Computed values

Calculations on gaseous TeH(NHtBu) (name: (tert-butylamido)hydridotellurium) with PBE0-D3(BJ)//ωB97X-D3(BJ) (remark: not checked against measurements; the ion is at best metastable) yield an adiabatic ionization energy of 7.38 eV. Calculations on gaseous Mn2(CO)10 (name: dimanganese decacarbonyl) with ωB97M-V//ωB97X-D3(BJ) (remark: far from the other functionals; the double hybrid and the other functionals disagree) yield an adiabatic ionization energy of 7.48 eV. Calculations on gaseous WCl5(NiPr2) (name: pentachloro(diisopropylamido)tungsten) with ωB97M-V//ωB97X-D3(BJ) (remark: not checked against measurements; the ion is at best metastable) yield an adiabatic ionization energy of 8.53 eV. With ωB97M-V//ωB97X-D3(BJ), we obtain for gaseous Co(cod) (name: (1,5-cyclooctadiene)cobalt) (remark: not checked against measurements; spin-contaminated) an adiabatic ionization energy of 5.12 eV. With r2SCAN-D4//ωB97X-D3(BJ), we obtain for gaseous WCl5(OSiMe3) (name: pentachloro(trimethylsiloxo)tungsten) (remark: not checked against measurements; the ion is at best metastable) an adiabatic ionization energy of 9.32 eV. With B2GP-PLYP-D3(BJ)//ωB97X-D3(BJ), we obtain for gaseous CrCpF (name: (cyclopentadienyl)fluorochromium) (remark: not checked against measurements) an adiabatic ionization energy of 6.97 eV, an electron affinity (vertical) of 0.42 eV, an adiabatic electron affinity (EA_a) of 0.90 eV and a VDE of the anion of 1.42 eV. Calculations on gaseous Pt(MeCp) (name: (methylcyclopentadienyl)platinum) with CCSD(T)//ωB97X-D3(BJ) yield an adiabatic ionization energy of 6.72 eV. With ωB97M-V//ωB97X-D3(BJ), we obtain for gaseous Ir(vtms) (name: (vinyltrimethylsilane)iridium) (remark: not checked against measurements) an ionization energy (adiabatic, cation rearranged) of 6.02 eV. Calculations on gaseous Co(NO)(thf) (name: nitrosyl(tetrahydrofuran)cobalt) with ωB97M-V//ωB97X-D3(BJ) (remark: not checked against measurements; spin-contaminated; a ground state's spin is unsure) yield an adiabatic ionization energy of 5.81 eV. With CCSD(T)//ωB97X-D3(BJ), we obtain for gaseous SbH2(NiPr2) (name: (diisopropylamido)dihydridoantimony) (remark: not checked against measurements; the ion is at best metastable) an adiabatic ionization energy of 7.26 eV, an adiabatic electron affinity (EA_a) of -0.21 eV and a VDE of the anion of 1.05 eV. With ωB97M-V//ωB97X-D3(BJ), we obtain for gaseous W(CO)3(thf) (name: tricarbonyl(tetrahydrofuran)tungsten) (remark: not checked against measurements) an adiabatic ionization energy of 6.57 eV. Calculations on gaseous CrO(NMe2)2 (name: bis(dimethylamido)oxochromium) with ωB97M-V//ωB97X-D3(BJ) (remark: not checked against measurements; spin-contaminated) yield an adiabatic ionization energy of 7.08 eV. Calculations on gaseous Ni(MeCp)H (name: hydrido(methylcyclopentadienyl)nickel) with CCSD(T)//ωB97X-D3(BJ) (remark: not checked against measurements; spin-contaminated) yield an adiabatic ionization energy of 7.53 eV. Calculations on gaseous Cr(CO)4(NCMe) (name: (acetonitrile)tetracarbonylchromium) with ωB97M-V//ωB97X-D3(BJ) (remark: not checked against measurements; far from the other functionals; the double hybrid and the other functionals disagree; a ground state's spin is unsure) yield an adiabatic ionization energy of 6.20 eV. With B2GP-PLYP-D3(BJ)//ωB97X-D3(BJ), we obtain for gaseous Cu(Me-amd)2 (name: bis(N,N'-dimethylacetamidinato)copper) (remark: not checked against measurements; a ground state's spin is unsure) an adiabatic ionization energy of 6.94 eV.